DFT results

crystal & case & functional & remark & result \\
\hline
*AlH2Cl → *AlHCl + *H on the Al/Ir-terminated IrAl(110) facet & - & r²SCAN+rVV10//rev-vdW-DF2 & this method puts whole depositions too far uphill; a bond is so stretched that an adsorbate may be little more than its pieces & reaction energy (each species adsorbed separately) -0.22 eV \\
dehydrated amorphous SiO2 with 1.4 free OH groups per nm² and strained, exposed Si atoms & reaction SiHCl3 → SiCl3* + H*, 1.45 nm² supercell & r²SCAN+rVV10 & not checked against measurements; one patch of a glass that a learned potential made; the slab has a lower form & reaction energy (from the separated reactants to the adsorbed products) -1.65 eV \\